[r²SCAN+rVV10] silanol-terminated SiO2(101) in the α-cristobalite structure, αOH = 4.9 OH/nm² (single silanols only), reaction O-H* + SiMe3(OEt) → O-SiMe2(OEt)* + CH4 (first ligand exchange), surface cell area 1.63 nm² (remark: this method missed its lab check on barriers): activation energy with respect to the adsorbed reactant = 1.95 eV, transition state energy with respect to the isolated reactants = 1.08 eV, reverse barrier from the adsorbed products = 3.24 eV, overall energy barrier including desorption (largest rise from any state to a later one) = 1.95 eV
[LAK + Landauer transport] O-decorated (20-21)[1-210] symmetric tilt grain boundary in hcp Ru, interstitial solute, 4.18×10¹⁴ atoms/cm² (remark: the same calculation in r2SCAN missed its lab check on pure metals' clean boundaries; may not be converged): ΔRA relative to the clean boundary = 0.154 fΩ m², AR = 0.620 fΩ m², mean probability of electron backscattering at the interface = 48.2 %, conductance per area from the Landauer formula = 0.7779 ×10¹⁵ S/m²
[HSE06-D3//r²SCAN+rVV10] Si2Cl6 on the Si(100)-(2×1):F surface, one F on every dimer atom, associative (non-dissociative) adsorption at 0.85 nm⁻² (remark: not checked against measurements): binding energy to the surface (negative if bound) = -0.57 eV
[transition-state theory on r²SCAN+rVV10] TiN(100) (clean surface), reaction C6H18NSi2* + H2 → SiMe3(NHSiMe3) + H* at a full inhibitor layer of hexamethyldisilazane (bound by SiMe3(NHSiMe3) → Si2C6H18N* + ½ H2; 1.7 per nm²), 1.78 nm² supercell, gas pressure 10 Pa (remark: this method missed its lab check on layers' densities and losses): lg(k_des/s⁻¹) for gaseous product desorption, T = 250 °C = 6.9, log10 of the probability of reaction per gas-surface collision at 250 °C = -8.5
[rev-vdW-DF2//r²SCAN+rVV10] AlN(10-10) with full NH2 coverage of the surface Al sites and full H coverage of the surface N sites (one per site), reaction N-H* + AlCl3 → N-AlCl2* + HCl (first ligand exchange), surface cell area 0.93 nm² (remark: r2SCAN+rVV10 missed its lab check on barriers): activation energy with respect to the adsorbed reactant = 0.63 eV, transition state energy with respect to the isolated reactants = -1.54 eV, reverse barrier from the adsorbed products = 0.47 eV, overall energy barrier including desorption (largest rise from any state to a later one) = 1.29 eV
[HSE06 on r²SCAN geometries] a-InGaZnO (In:Ga:Zn = 2:1:1), O atom (bonded to 2 In and 1 Ga; 3.04 Å from the defect) at an O vacancy (charge 0; the missing O was bonded to 3 In and 1 Zn; nearest metals Zn at 1.7 Å, In at 1.8 Å, In at 2.2 Å, In at 2.6 Å and Zn at 3.5 Å) (remark: such values missed their lab check; a learned potential made the glass): ¹⁷O NMR quadrupolar coupling parameter C_Q = 4.76 MHz
[ωB97X-D3(BJ)] gaseous Hf(NH2)(NMe2)3⁻, doublet, anion of: amidotris(dimethylamido)hafnium (remark: the ion is at best metastable): zero-point energy correction = 7.268 eV
[r2SCAN] amorphous InGaZnO4 (cooled at 270 K/ps), Zn atom (bonded to 3 O and 1 H; to 4 O without the defect; 1.71 Å from the defect) at an O vacancy holding one H (charge +1; as H on metal; the missing O was bonded to 2 In and 2 Zn; nearest metals Zn at 1.8 Å, Zn at 1.8 Å, In at 2.6 Å, In at 2.7 Å and Ga at 2.8 Å) (remark: such values missed their lab check; a learned potential made the glass): ⁶⁷Zn quadrupole coupling C_Q (eQV_zz/h) = 35.5 MHz, asymmetry parameter η of the electric field gradient tensor = 0.37
[r2SCAN] TiAlN2 (I4_1/amd), Pt interstitial, ordered alloy (remark: not checked against measurements): heat of solution of Pt from bulk platinum = 9.55 eV
[rev-vdW-DF2] *SiCl2I2 → *SiClI2 + *Cl on NbSi2(10-12) (Si-terminated) (remark: not checked against measurements): ΔrE for separately adsorbed species = -1.45 eV
[r2SCAN] CuAl2 (I4/mcm), free-standing 0.95 nm diameter [110] nanowire, 42 atoms per repeat, as Al28Cu14, 300 K, current along the wire (remark: not checked against measurements): ballistic conductance Gb = 3.94 G₀, ballistic conductance per unit area = 0.429 ×10¹⁵ S/m², Sharvin conductance per unit area relative to the bulk value = 0.490, conductivity normalised by its bulk value at the same constant τ = 0.204
[ωB97X-D3(BJ) (ωB97X-V for some structures)] gas-phase oxidative addition MoCp(CO)(NO) + H2O → MoHCp(OH)(CO)(NO): reaction entropy ΔSr (298 K, 1 bar) = -150.7 J/(mol K), zero-point energy difference (products minus reactants) = 2.4 kJ mol⁻¹
[scalar-relativistic MP2] homonuclear pair of neutral zirconium atoms in isolation, zero of energy at infinitely separated atoms, lowest electronic state obtained (remark: not checked against measurements): interaction potential at an internuclear distance of 1 Å = 196.0 eV, interaction potential at an internuclear distance of 1.1 Å = 123.3 eV, interaction potential at an internuclear distance of 1.2 Å = 77.58 eV, interaction potential at an internuclear distance of 1.3 Å = 48.02 eV, interaction potential at an internuclear distance of 1.4 Å = 28.44 eV
[r²SCAN + Boltzmann transport with a constant relaxation time] RbHg2 (Imma), r2SCAN-relaxed structure, a < b < c (remark: this method missed its lab check on Hall coefficients for a constant mean free path): ordinary low-field Hall coefficient RH for B ∥ a at 295 K (negative for electrons) = -6.14 ×10⁻¹⁰ m³/C, normal Hall coefficient at 295 K (low field along b, negative for n-type conduction) = -7.34 ×10⁻¹⁰ m³/C, low-field ordinary Hall coefficient RH at 295 K for B ∥ c = -3.72 ×10⁻¹⁰ m³/C, directional mean of the ordinary Hall coefficient for ωcτ ≪ 1 at 295 K (RH < 0 for electrons) = -5.73 ×10⁻¹⁰ m³/C
[r²SCAN+rVV10] Al/Ta co-doped orthorhombic Pbcn HfO2 with 6.25% Al and 6.25% Ta on the cation sites, fully relaxed, single Hf28Al2Ta2O64 SQS: average Bader charge per Al atom = 2.60 e, average Bader charge per Hf atom = 2.74 e, average Bader charge per Ta atom = 3.05 e, average Bader charge per O atom = -1.37 e
[PBEsol on r²SCAN geometries] tungsten (Pm-3n), vacancy-mediated migration of Al, occupying the W lattice site, associated with a missing W atom (remark: the same calculation in r2SCAN missed its lab check on differences between solutes): Q with thermal equilibrium vacancies = 6.40 eV, Ea for diffusion at constant cv = 2.65 eV